Relaxed structures from a DFT study of interstitial Na at the C core of the basal 90° Shockley partial in SiC (P63mc)

They can include metastable forms and reference structures, such as a clean host or a free molecule. Learned potentials proposed many of the starting structures, and made any amorphous part.

The defect in the dipole's cell (C448NaSi448, charge +1), relaxed in r2SCAN:
897
Lattice="19.5304 -20.1947 -1.4829 17.7455 20.1947 1.5496 0 0 12.3107" pbc="T T T"
Si 5.324 -2.242 -0.071
C 19.09 -17.972 -0.023
Si 20.884 -17.345 -0.018
C 20.974 -15.452 0.001
C 15.683 -15.427 -0.01
Si 17.456 -14.804 -0.002
Si 22.763 -14.824 0.01
C 17.497 -12.912 0.016
C 22.81 -12.92 0.029
Si 15.735 -12.282 0.015
Si 21.037 -12.287 0.025
Si 26.378 -12.306 0.048
C 10.429 -10.411 0.026
C 15.738 -10.403 0.03
C 21.052 -10.393 0.039
Si 13.966 -9.788 0.031
Si 19.273 -9.765 0.037
Si 24.616 -9.745 0.049
C 8.652 -7.942 0.016
C 13.95 -7.911 0.047
C 29.972 -7.826 0.049
Si 10.425 -7.357 0.045
Si 15.709 -7.278 0.049
C 31.811 -5.319 0.028
Si 6.943 -4.822 -0.006
Si 28.181 -4.575 0.033
C 7.022 -2.933 -0.038
C 33.73 -2.814 -0.001
C 28.17 -2.602 -0.002
Si 31.963 -2.151 -0.02
Si 13.56 0.241 0.048
C 26.396 -10.392 0.052
C 19.256 -7.869 0.051
C 24.617 -7.83 0.06
Si 21.028 -7.234 0.058
Si 26.4 -7.176 0.063
C 10.43 -5.506 0.074
C 15.668 -5.397 0.063
C 20.979 -5.343 0.074
C 26.386 -5.256 0.075
Si 12.184 -4.886 0.056
Si 17.416 -4.744 0.07
Si 22.747 -4.694 0.085
C 12.195 -3.051 0.068
C 17.318 -2.85 0.084
C 22.634 -2.8 0.112
Si 15.536 -2.247 0.081
Si 20.812 -2.191 0.1
Si 26.231 -2.075 0.125
C 15.35 -0.354 0.083
C 20.595 -0.307 0.117
Si 18.798 0.318 0.094
Si 10.511 -2.401 0.196
Si 24.053 0.371 0.183
C 25.845 -0.22 0.292
C 11.003 -0.557 0.667
C 29.618 -0.195 1.301
C 12.588 -0.529 1.427
C 8.017 -0.44 1.361
C 2.891 -0.317 1.433
Si 4.698 0.298 1.403
Si 31.406 0.385 1.427
Si 18.234 -17.335 1.517
C 23.642 -15.468 1.549
C 18.321 -15.444 1.535
Si 14.828 -14.779 1.531
Si 20.101 -14.813 1.543
Si 7.773 -7.333 1.548
C 7.791 -5.467 1.539
C 4.426 -2.868 1.477
C 30.997 -2.76 1.531
Si 7.878 -2.338 1.498
Si 2.696 -2.214 1.472
Si 34.662 -2.187 1.533
Si 29.208 -2.051 1.498
C 34.868 -0.294 1.496
Si 36.667 0.332 1.513
C 4.902 2.187 1.457
C 31.58 2.274 1.5
Si 6.726 2.785 1.467
Si 12.278 2.759 1.548
Si 33.352 2.88 1.517
Si 28.164 3.023 1.523
C 6.798 4.688 1.508
C 28.176 4.871 1.54
Si 29.945 5.451 1.539
C 12.203 9.773 1.546
Si 10.427 10.439 1.541
Si 15.775 10.405 1.548
C 15.799 12.306 1.531
C 21.104 12.291 1.542
Si 17.583 12.93 1.531
Si 22.877 12.9 1.546
Si 12.241 12.973 1.527
C 17.642 14.823 1.514
C 22.917 14.782 1.53
Si 14.096 15.483 1.507
Si 19.43 15.452 1.514
C 19.545 17.349 1.488
Si 17.8 17.994 1.483
C 14.854 -12.896 1.55
C 20.148 -12.915 1.56
C 25.481 -12.939 1.583
Si 13.089 -12.274 1.551
Si 18.38 -12.287 1.558
Si 23.704 -12.291 1.573
C 13.088 -10.407 1.567
C 18.39 -10.399 1.573
C 23.723 -10.387 1.584
Si 11.314 -9.806 1.568
Si 16.616 -9.774 1.573
Si 21.941 -9.755 1.582
Si 27.288 -9.744 1.594
C 11.306 -7.943 1.583
C 16.596 -7.885 1.589
C 21.931 -7.852 1.595
C 27.296 -7.818 1.598
Si 13.065 -7.316 1.594
Si 18.361 -7.253 1.593
Si 23.71 -7.209 1.602
Si 29.079 -7.17 1.587
C 13.041 -5.446 1.616
C 18.311 -5.366 1.609
C 23.671 -5.311 1.619
C 29.093 -5.237 1.574
Si 9.551 -4.878 1.6
Si 14.784 -4.792 1.607
Si 20.069 -4.721 1.617
Si 30.923 -4.661 1.563
Si 25.451 -4.645 1.624
C 9.572 -3.014 1.65
C 14.716 -2.906 1.623
C 19.955 -2.827 1.636
Si 12.945 -2.363 1.599
Si 18.156 -2.214 1.628
C 17.954 -0.326 1.637
Si 16.161 0.297 1.615
C 10.261 2.104 1.607
C 15.948 2.187 1.611
C 21.253 2.229 1.628
C 26.428 2.392 1.632
Si 17.713 2.834 1.612
Si 22.991 2.879 1.634
C 12.204 4.649 1.572
C 17.614 4.721 1.594
C 22.922 4.764 1.603
Si 8.601 5.307 1.552
Si 14.011 5.318 1.579
Si 19.381 5.365 1.595
Si 24.664 5.436 1.592
C 8.626 7.229 1.55
C 13.981 7.226 1.566
C 19.338 7.258 1.578
C 24.643 7.307 1.577
C 29.952 7.321 1.559
Si 12.197 7.862 1.559
Si 17.557 7.878 1.571
Si 22.87 7.901 1.578
Si 28.179 7.924 1.563
C 17.549 9.768 1.555
C 22.859 9.775 1.565
Si 21.091 10.402 1.558
Si 26.398 10.387 1.57
C 25.358 -2.746 1.66
Si 23.498 -2.157 1.656
C 23.228 -0.279 1.707
Si 9.678 0.175 1.707
Si 21.432 0.338 1.662
Si 26.626 0.547 1.874
Si 28.83 0.55 2.804
Si 7.226 0.232 2.923
C 6.999 -2.965 3.029
Si 5.297 -2.258 3.02
C 5.462 -0.356 2.968
C 32.231 -0.264 2.98
Si 2.042 0.32 2.987
Si 34.026 0.347 3.029
Na 11.397 0.878 3.017
C 7.575 2.123 3.035
C 2.219 2.211 3.004
C 29.004 2.396 3.041
Si 4.025 2.831 3.008
Si 30.762 2.943 3.046
C 14.973 14.838 3.049
Si 16.774 15.463 3.049
C 16.888 17.361 3.027
C 19.089 -17.972 3.057
Si 20.883 -17.345 3.064
C 20.973 -15.452 3.08
C 15.683 -15.427 3.067
Si 17.456 -14.804 3.075
Si 22.762 -14.823 3.091
C 17.496 -12.911 3.093
C 22.809 -12.919 3.108
Si 15.734 -12.281 3.093
Si 21.036 -12.287 3.103
Si 26.378 -12.305 3.129
C 10.428 -10.41 3.103
C 15.737 -10.402 3.109
C 21.052 -10.393 3.117
C 26.396 -10.392 3.13
Si 13.965 -9.787 3.111
Si 19.273 -9.765 3.116
Si 24.616 -9.744 3.127
C 8.65 -7.938 3.092
C 13.95 -7.91 3.129
C 19.257 -7.869 3.13
C 24.617 -7.83 3.138
C 29.972 -7.827 3.127
Si 10.421 -7.343 3.116
Si 15.707 -7.275 3.132
Si 21.028 -7.234 3.136
Si 26.4 -7.176 3.14
C 10.411 -5.483 3.139
C 31.811 -5.319 3.105
Si 6.932 -4.84 3.065
Si 12.142 -4.817 3.145
Si 28.181 -4.575 3.111
C 33.731 -2.814 3.077
C 28.171 -2.602 3.076
Si 31.964 -2.151 3.057
C 15.289 -0.381 3.145
C 13.241 2.129 3.129
C 34.197 2.237 3.054
Si 9.411 2.752 3.15
Si 15.021 2.807 3.136
C 9.488 4.653 3.125
C 14.924 4.695 3.123
C 20.276 4.738 3.139
C 25.544 4.836 3.132
C 30.808 4.817 3.073
Si 5.911 5.343 3.051
Si 11.297 5.289 3.117
Si 16.707 5.347 3.126
Si 22.032 5.385 3.138
Si 27.299 5.47 3.089
C 11.301 7.21 3.098
C 16.666 7.245 3.111
C 21.996 7.272 3.119
C 27.294 7.331 3.1
Si 9.521 7.869 3.091
Si 14.88 7.867 3.103
Si 20.22 7.885 3.114
Si 25.52 7.919 3.113
C 9.534 9.788 3.081
C 14.879 9.765 3.087
C 20.208 9.77 3.098
C 25.512 9.781 3.109
Si 13.102 10.414 3.082
Si 18.438 10.403 3.091
Si 23.74 10.396 3.102
C 13.125 12.325 3.068
C 18.457 12.299 3.073
C 23.745 12.273 3.089
Si 14.918 12.942 3.066
Si 20.234 12.921 3.076
C 20.287 14.81 3.058
Si 22.066 15.428 3.06
C 15.663 -5.392 3.151
C 20.978 -5.342 3.153
C 26.387 -5.256 3.153
Si 17.412 -4.745 3.151
Si 22.747 -4.694 3.163
C 12.082 -2.912 3.161
C 17.307 -2.852 3.167
C 22.633 -2.8 3.19
Si 10.299 -2.366 3.24
Si 15.519 -2.269 3.165
Si 20.81 -2.19 3.179
Si 26.231 -2.075 3.202
C 20.591 -0.306 3.196
Si 13.517 0.18 3.153
Si 18.791 0.319 3.176
C 18.611 2.211 3.156
C 23.869 2.262 3.179
Si 20.364 2.852 3.161
Si 25.57 2.974 3.168
Si 24.055 0.371 3.26
C 25.846 -0.219 3.369
C 9.685 -0.535 3.586
C 8.184 -0.558 4.282
C 29.618 -0.195 4.378
C 2.873 -0.319 4.537
Si 4.667 0.3 4.522
Si 31.406 0.385 4.504
C 17.986 19.889 4.537
Si 18.232 -17.334 4.596
C 23.64 -15.464 4.631
C 18.32 -15.443 4.613
Si 14.828 -14.778 4.609
Si 20.099 -14.812 4.621
C 14.853 -12.896 4.628
C 20.147 -12.914 4.638
Si 13.088 -12.273 4.629
Si 18.379 -12.286 4.636
C 13.085 -10.406 4.644
Si 11.312 -9.801 4.643
Si 7.768 -7.34 4.626
C 7.78 -5.48 4.618
Si 30.924 -4.661 4.641
C 4.42 -2.878 4.567
C 30.997 -2.76 4.609
Si 7.852 -2.398 4.576
Si 2.691 -2.216 4.56
Si 34.662 -2.188 4.611
Si 29.208 -2.051 4.576
C 34.868 -0.294 4.575
Si 36.667 0.331 4.595
C 4.889 2.19 4.554
C 31.58 2.274 4.577
Si 6.715 2.792 4.576
Si 33.352 2.88 4.594
Si 28.164 3.023 4.601
C 6.794 4.692 4.598
C 28.176 4.871 4.617
Si 29.945 5.451 4.617
C 8.625 7.23 4.635
C 13.987 7.232 4.644
C 29.951 7.321 4.637
Si 12.199 7.861 4.636
Si 17.557 7.877 4.648
Si 28.178 7.925 4.641
C 12.203 9.773 4.622
C 17.549 9.768 4.631
C 22.857 9.774 4.642
Si 10.427 10.439 4.618
Si 15.775 10.404 4.624
Si 21.089 10.4 4.635
Si 26.398 10.389 4.647
C 15.798 12.306 4.608
C 21.1 12.287 4.619
Si 17.582 12.93 4.609
Si 22.872 12.894 4.624
Si 12.241 12.973 4.604
C 17.641 14.822 4.592
C 22.907 14.772 4.607
Si 14.097 15.483 4.585
Si 19.43 15.451 4.593
C 19.545 17.349 4.57
Si 17.799 17.993 4.563
C 25.479 -12.937 4.663
Si 23.704 -12.29 4.652
C 18.389 -10.398 4.651
C 23.723 -10.387 4.662
Si 16.616 -9.773 4.651
Si 21.941 -9.755 4.66
Si 27.289 -9.743 4.671
C 11.302 -7.934 4.655
C 16.597 -7.884 4.667
C 21.932 -7.852 4.673
C 27.297 -7.817 4.676
Si 13.058 -7.3 4.663
Si 18.361 -7.252 4.672
Si 23.71 -7.209 4.679
Si 29.08 -7.17 4.665
C 13.023 -5.421 4.682
C 18.309 -5.364 4.688
C 23.672 -5.311 4.696
C 29.093 -5.237 4.652
Si 9.543 -4.901 4.688
Si 14.763 -4.766 4.687
Si 20.067 -4.719 4.695
Si 25.451 -4.645 4.702
C 14.661 -2.87 4.702
C 19.95 -2.825 4.714
C 25.359 -2.745 4.737
Si 12.869 -2.277 4.72
Si 18.146 -2.211 4.707
Si 23.499 -2.156 4.733
C 17.927 -0.323 4.707
Si 16.116 0.297 4.712
Si 21.434 0.339 4.738
C 10.468 2.094 4.74
C 15.932 2.188 4.682
C 21.254 2.23 4.705
C 26.429 2.393 4.71
Si 12.304 2.777 4.717
Si 17.704 2.832 4.687
Si 22.991 2.88 4.711
C 12.227 4.665 4.657
C 17.611 4.72 4.669
C 22.922 4.764 4.68
Si 8.599 5.309 4.652
Si 14.018 5.327 4.66
Si 19.379 5.364 4.672
Si 24.664 5.436 4.67
C 19.337 7.257 4.654
C 24.643 7.307 4.654
Si 22.869 7.9 4.655
C 9.549 -3.062 4.759
C 12.554 -0.394 4.752
C 23.229 -0.278 4.784
Si 26.626 0.547 4.951
Si 10.551 0.162 5.078
Si 7.433 0.211 5.914
Si 28.83 0.55 5.881
C 5.58 -0.357 6.01
C 19.086 -17.971 6.135
Si 20.878 -17.342 6.142
C 15.683 -15.426 6.145
C 6.998 -2.981 6.125
Si 5.316 -2.255 6.096
Si 31.963 -2.151 6.135
C 32.23 -0.264 6.057
Si 2.037 0.322 6.078
Si 34.025 0.347 6.107
C 7.654 2.113 6.088
C 2.215 2.214 6.088
C 34.195 2.237 6.132
C 29.004 2.396 6.118
Si 4.022 2.835 6.094
Si 30.762 2.943 6.123
Si 5.91 5.346 6.135
C 13.125 12.325 6.145
Si 14.918 12.942 6.144
C 14.973 14.838 6.127
C 20.285 14.807 6.138
Si 22.063 15.42 6.143
Si 16.774 15.463 6.128
C 16.889 17.361 6.107
C 20.97 -15.449 6.159
Si 17.455 -14.803 6.153
Si 22.759 -14.82 6.168
C 17.495 -12.91 6.171
C 22.807 -12.917 6.186
Si 15.733 -12.28 6.17
Si 21.035 -12.285 6.181
Si 26.381 -12.306 6.206
C 10.428 -10.409 6.18
C 15.735 -10.401 6.185
C 21.051 -10.392 6.195
C 26.397 -10.392 6.208
Si 13.963 -9.783 6.185
Si 19.273 -9.764 6.193
Si 24.617 -9.745 6.204
C 8.649 -7.941 6.171
C 13.945 -7.902 6.199
C 19.258 -7.869 6.207
C 24.618 -7.83 6.216
C 29.973 -7.825 6.204
Si 10.421 -7.35 6.197
Si 15.704 -7.268 6.205
Si 21.029 -7.234 6.213
Si 26.401 -7.176 6.218
C 10.414 -5.496 6.224
C 15.656 -5.383 6.221
C 20.979 -5.342 6.229
C 26.387 -5.256 6.23
C 31.812 -5.319 6.183
Si 6.93 -4.853 6.151
Si 12.146 -4.823 6.229
Si 17.405 -4.737 6.226
Si 22.747 -4.694 6.239
Si 28.181 -4.575 6.188
C 17.292 -2.842 6.241
C 33.731 -2.814 6.155
C 28.171 -2.602 6.153
Si 15.497 -2.231 6.242
C 15.259 -0.342 6.249
Si 18.789 0.32 6.245
C 13.245 2.163 6.239
C 18.609 2.212 6.229
Si 9.516 2.71 6.238
Si 15.025 2.812 6.226
Si 20.363 2.852 6.236
Si 25.57 2.974 6.246
C 9.513 4.635 6.199
C 14.933 4.703 6.202
C 20.276 4.738 6.215
C 25.544 4.836 6.209
C 30.808 4.817 6.151
Si 11.311 5.298 6.199
Si 16.71 5.351 6.205
Si 22.032 5.385 6.215
Si 27.299 5.47 6.167
C 11.305 7.217 6.177
C 16.669 7.248 6.189
C 21.996 7.272 6.196
C 27.293 7.331 6.178
Si 9.524 7.872 6.171
Si 14.883 7.87 6.182
Si 20.22 7.885 6.191
Si 25.52 7.919 6.19
C 9.535 9.79 6.159
C 14.88 9.768 6.165
C 20.207 9.769 6.176
C 25.512 9.782 6.186
Si 13.103 10.414 6.159
Si 18.437 10.403 6.168
Si 23.738 10.392 6.18
C 18.456 12.298 6.151
C 23.741 12.268 6.167
Si 20.232 12.918 6.154
C 12.087 -2.934 6.263
C 22.633 -2.8 6.266
Si 10.319 -2.421 6.338
Si 20.811 -2.189 6.253
Si 26.232 -2.074 6.28
C 20.59 -0.305 6.266
Si 13.424 0.269 6.274
Si 24.056 0.371 6.337
C 23.868 2.262 6.256
C 25.847 -0.219 6.447
C 9.858 -0.582 6.695
C 8.295 -0.554 7.336
C 29.617 -0.195 7.456
C 4.434 -2.872 7.645
Si 7.886 -2.391 7.647
Si 2.704 -2.214 7.637
C 2.916 -0.317 7.602
Si 4.741 0.296 7.575
Si 31.405 0.385 7.582
C 4.919 2.188 7.62
Si 6.758 2.775 7.633
Si 17.798 17.993 7.645
C 17.982 19.889 7.623
Si 18.23 -17.333 7.673
C 23.642 -15.465 7.701
C 18.319 -15.442 7.69
Si 14.828 -14.779 7.686
Si 20.098 -14.811 7.698
C 14.854 -12.896 7.706
C 20.146 -12.913 7.716
C 25.479 -12.938 7.736
Si 13.089 -12.274 7.705
Si 18.379 -12.286 7.714
Si 23.704 -12.29 7.728
C 13.087 -10.407 7.719
C 18.389 -10.398 7.728
C 23.723 -10.387 7.739
Si 11.313 -9.803 7.722
Si 16.615 -9.772 7.726
Si 21.941 -9.755 7.737
Si 27.289 -9.742 7.749
C 11.304 -7.938 7.736
C 16.596 -7.883 7.739
Si 7.769 -7.343 7.707
Si 13.061 -7.305 7.74
Si 18.36 -7.25 7.746
Si 29.08 -7.169 7.742
C 7.784 -5.485 7.701
C 29.093 -5.236 7.73
Si 30.924 -4.661 7.719
C 30.996 -2.76 7.686
Si 34.661 -2.187 7.69
Si 29.208 -2.051 7.654
C 34.865 -0.294 7.654
Si 36.662 0.333 7.674
C 31.579 2.274 7.655
Si 33.351 2.88 7.672
Si 28.164 3.023 7.678
C 6.807 4.683 7.668
C 12.235 4.671 7.738
C 17.617 4.725 7.748
C 28.176 4.871 7.695
Si 8.614 5.295 7.723
Si 14.021 5.331 7.738
Si 19.382 5.367 7.75
Si 24.664 5.436 7.747
Si 29.945 5.451 7.694
C 8.629 7.224 7.71
C 13.99 7.236 7.722
C 19.34 7.259 7.733
C 24.643 7.307 7.732
C 29.951 7.321 7.714
Si 12.202 7.865 7.715
Si 17.559 7.879 7.726
Si 22.869 7.899 7.733
Si 28.179 7.926 7.718
C 12.205 9.776 7.7
C 17.549 9.769 7.71
C 22.857 9.772 7.721
Si 10.428 10.442 7.696
Si 15.775 10.406 7.702
Si 21.088 10.399 7.713
Si 26.397 10.388 7.725
C 15.798 12.307 7.686
C 21.099 12.285 7.697
Si 17.583 12.93 7.687
Si 22.87 12.889 7.702
Si 12.241 12.974 7.682
C 17.641 14.822 7.671
C 22.906 14.765 7.688
Si 19.43 15.45 7.673
Si 14.096 15.483 7.662
C 19.544 17.347 7.654
C 21.932 -7.852 7.75
C 27.297 -7.817 7.754
Si 23.71 -7.209 7.757
C 13.031 -5.43 7.759
C 18.309 -5.362 7.76
C 23.672 -5.311 7.773
Si 9.548 -4.912 7.776
Si 14.767 -4.764 7.763
Si 20.068 -4.718 7.769
Si 25.451 -4.645 7.779
C 14.671 -2.868 7.781
C 19.953 -2.825 7.787
C 25.359 -2.745 7.815
Si 12.889 -2.269 7.803
Si 18.151 -2.208 7.777
Si 23.499 -2.156 7.81
C 12.601 -0.382 7.85
C 17.949 -0.321 7.778
Si 16.146 0.304 7.771
Si 21.432 0.339 7.812
C 10.511 2.089 7.809
C 15.949 2.197 7.762
C 21.252 2.23 7.781
C 26.428 2.392 7.787
Si 12.309 2.772 7.776
Si 17.711 2.837 7.765
Si 22.99 2.88 7.788
C 22.921 4.764 7.758
C 9.563 -3.078 7.859
C 23.228 -0.278 7.86
Si 26.625 0.547 8.029
Si 10.736 0.198 8.095
Si 7.506 0.213 8.996
Si 28.83 0.55 8.959
C 5.627 -0.354 9.084
C 32.228 -0.264 9.135
Si 2.051 0.323 9.14
C 19.089 -17.971 9.21
Si 20.882 -17.343 9.214
C 15.683 -15.426 9.223
C 20.972 -15.45 9.234
Si 17.455 -14.804 9.231
Si 22.762 -14.822 9.242
C 17.496 -12.911 9.249
Si 15.734 -12.282 9.247
Si 6.944 -4.838 9.231
C 7.029 -2.96 9.208
C 33.73 -2.814 9.233
C 28.171 -2.602 9.231
Si 5.338 -2.248 9.173
Si 31.962 -2.151 9.213
Si 34.023 0.348 9.185
C 7.68 2.112 9.161
C 2.221 2.215 9.157
C 34.194 2.238 9.21
C 29.004 2.396 9.196
Si 4.03 2.834 9.157
Si 30.762 2.943 9.201
C 30.808 4.817 9.229
Si 5.912 5.344 9.201
Si 27.299 5.47 9.244
Si 9.526 7.874 9.244
C 9.535 9.793 9.235
C 14.881 9.77 9.244
Si 13.104 10.416 9.237
Si 18.438 10.403 9.247
C 13.125 12.326 9.224
C 18.457 12.299 9.23
C 23.742 12.266 9.245
Si 14.918 12.942 9.222
Si 20.234 12.919 9.232
C 14.973 14.838 9.205
C 20.289 14.808 9.217
Si 22.069 15.424 9.221
Si 16.774 15.463 9.206
C 16.887 17.36 9.185
C 22.808 -12.918 9.262
Si 21.036 -12.286 9.258
Si 26.379 -12.304 9.279
C 10.429 -10.411 9.258
C 15.738 -10.404 9.262
C 21.052 -10.392 9.272
C 26.396 -10.391 9.284
Si 13.967 -9.789 9.26
Si 19.273 -9.765 9.27
Si 24.616 -9.744 9.282
C 8.652 -7.94 9.251
C 13.952 -7.914 9.271
C 19.257 -7.869 9.283
C 24.617 -7.829 9.293
C 29.972 -7.825 9.282
Si 10.425 -7.351 9.28
Si 15.708 -7.273 9.279
Si 21.028 -7.234 9.29
Si 26.4 -7.176 9.296
C 10.422 -5.496 9.311
C 15.666 -5.389 9.293
C 20.979 -5.342 9.306
C 26.387 -5.256 9.308
C 31.811 -5.319 9.261
Si 12.157 -4.833 9.304
Si 17.413 -4.739 9.301
Si 22.747 -4.694 9.317
Si 28.181 -4.575 9.266
C 12.112 -2.946 9.336
C 17.311 -2.845 9.313
C 22.634 -2.8 9.343
Si 15.527 -2.231 9.309
Si 20.812 -2.19 9.33
C 15.328 -0.342 9.309
C 20.596 -0.306 9.345
Si 13.526 0.274 9.315
Si 18.798 0.319 9.321
C 13.264 2.167 9.307
C 18.613 2.212 9.308
C 23.867 2.262 9.334
Si 9.549 2.691 9.309
Si 15.036 2.82 9.3
Si 20.364 2.853 9.315
Si 25.57 2.974 9.323
C 9.523 4.628 9.275
C 14.94 4.709 9.281
C 20.277 4.739 9.294
C 25.544 4.836 9.287
Si 11.316 5.301 9.271
Si 16.715 5.354 9.283
Si 22.033 5.385 9.293
C 11.306 7.221 9.255
C 16.672 7.251 9.267
C 21.996 7.272 9.275
C 27.294 7.331 9.255
Si 14.885 7.872 9.259
Si 20.22 7.886 9.27
Si 25.52 7.919 9.268
C 20.207 9.769 9.255
C 25.512 9.781 9.265
Si 23.739 10.392 9.258
Si 10.355 -2.398 9.423
Si 26.231 -2.074 9.357
Si 24.054 0.371 9.415
C 25.845 -0.219 9.524
C 9.97 -0.557 9.812
C 8.362 -0.526 10.452
C 29.616 -0.195 10.534
Si 4.734 0.3 10.631
Si 18.233 -17.334 10.75
C 4.434 -2.869 10.713
Si 7.926 -2.363 10.736
Si 2.704 -2.212 10.707
Si 29.208 -2.051 10.732
C 2.913 -0.316 10.668
C 34.867 -0.293 10.729
Si 36.666 0.332 10.746
Si 31.404 0.385 10.66
C 4.913 2.191 10.684
C 31.579 2.274 10.733
Si 6.745 2.783 10.688
C 6.803 4.689 10.735
C 17.642 14.822 10.748
Si 14.096 15.483 10.74
Si 19.431 15.452 10.749
C 19.546 17.349 10.726
Si 17.801 17.994 10.719
C 17.991 19.89 10.692
C 23.643 -15.467 10.778
C 18.321 -15.443 10.768
Si 14.828 -14.779 10.764
Si 20.101 -14.812 10.775
C 14.854 -12.897 10.783
C 20.147 -12.915 10.793
C 25.481 -12.939 10.813
Si 13.09 -12.274 10.784
Si 18.38 -12.287 10.791
Si 23.704 -12.291 10.805
C 13.089 -10.408 10.798
C 18.39 -10.399 10.806
C 23.723 -10.387 10.817
Si 11.314 -9.807 10.8
Si 16.616 -9.774 10.804
Si 21.941 -9.755 10.815
Si 27.288 -9.743 10.826
C 11.308 -7.944 10.814
C 16.597 -7.886 10.817
C 21.931 -7.852 10.828
C 27.296 -7.817 10.831
Si 7.775 -7.332 10.785
Si 13.07 -7.323 10.811
Si 18.361 -7.252 10.824
Si 23.71 -7.209 10.834
Si 29.079 -7.17 10.82
C 7.797 -5.466 10.781
C 13.051 -5.46 10.822
C 18.311 -5.364 10.838
C 29.093 -5.236 10.807
Si 14.783 -4.78 10.836
Si 20.069 -4.72 10.848
Si 30.923 -4.661 10.796
C 14.715 -2.887 10.848
C 30.996 -2.76 10.764
Si 34.661 -2.187 10.766
C 12.769 -0.404 10.838
Si 16.168 0.3 10.846
C 15.951 2.194 10.843
Si 12.322 2.781 10.837
Si 17.714 2.836 10.845
Si 33.351 2.88 10.75
Si 28.163 3.023 10.756
C 12.24 4.677 10.814
C 17.617 4.724 10.827
C 22.922 4.764 10.836
C 28.176 4.871 10.773
Si 8.607 5.31 10.781
Si 14.024 5.334 10.814
Si 19.383 5.367 10.829
Si 24.664 5.436 10.825
Si 29.945 5.451 10.772
C 8.626 7.232 10.779
C 13.991 7.238 10.799
C 19.339 7.259 10.811
C 24.643 7.307 10.81
C 29.952 7.321 10.792
Si 12.202 7.866 10.791
Si 17.559 7.879 10.804
Si 22.87 7.9 10.812
Si 28.179 7.924 10.795
C 12.204 9.777 10.778
C 17.549 9.77 10.789
C 22.858 9.773 10.8
Si 10.428 10.441 10.773
Si 15.775 10.405 10.781
Si 21.09 10.401 10.791
Si 26.398 10.388 10.804
C 15.798 12.306 10.764
C 21.103 12.288 10.775
Si 17.583 12.93 10.765
Si 22.875 12.895 10.78
Si 12.241 12.974 10.76
C 22.916 14.774 10.766
C 23.672 -5.311 10.851
Si 9.566 -4.892 10.862
Si 25.451 -4.645 10.857
C 19.958 -2.826 10.866
C 25.358 -2.745 10.893
Si 12.95 -2.302 10.857
Si 18.159 -2.211 10.855
Si 23.498 -2.157 10.888
C 17.963 -0.324 10.86
C 23.228 -0.279 10.939
Si 21.433 0.338 10.892
C 10.54 2.086 10.902
C 21.253 2.229 10.86
C 26.428 2.392 10.865
Si 22.991 2.879 10.866
C 9.61 -3.042 10.959
Si 11.008 0.196 11.147
Si 26.625 0.547 11.107
Si 28.83 0.55 12.037
C 5.584 -0.348 12.147
Si 7.44 0.243 12.072
C 32.23 -0.264 12.213
Si 2.045 0.323 12.209
C 7.637 2.136 12.22
C 2.221 2.214 12.232
Si 4.029 2.832 12.229
Si 34.025 0.347 12.262
C 34.196 2.237 12.287
C 29.004 2.396 12.274
Si 9.481 2.745 12.332
Si 30.762 2.943 12.279
C 9.502 4.658 12.328
C 30.808 4.817 12.306
Si 5.912 5.343 12.276
Si 11.301 5.304 12.334
Si 27.299 5.47 12.322
C 11.303 7.221 12.331
C 16.668 7.248 12.345
C 27.294 7.331 12.333
Si 9.522 7.873 12.32
Si 14.882 7.869 12.338
Si 20.22 7.886 12.348
Si 25.52 7.918 12.346
C 9.534 9.791 12.313
C 14.879 9.767 12.323
C 20.208 9.771 12.333
C 25.512 9.781 12.343
Si 13.103 10.415 12.316
Si 18.438 10.404 12.325
Si 23.741 10.396 12.336
C 13.125 12.325 12.302
C 18.458 12.299 12.307
C 23.747 12.273 12.323
Si 14.918 12.942 12.3
Si 20.235 12.921 12.31
C 14.973 14.838 12.283
C 20.29 14.81 12.293
Si 22.07 15.429 12.295
Si 16.774 15.463 12.282
C 16.887 17.361 12.26
C 13.258 2.14 12.373
C 18.613 2.21 12.389
C 23.868 2.262 12.412
Si 15.035 2.812 12.378
Si 20.365 2.852 12.394
Si 25.57 2.974 12.401
C 14.933 4.701 12.359
C 20.277 4.738 12.372
C 25.544 4.836 12.365
Si 16.712 5.351 12.361
Si 22.033 5.385 12.371
C 21.996 7.272 12.353
C 17.988 19.89 13.766
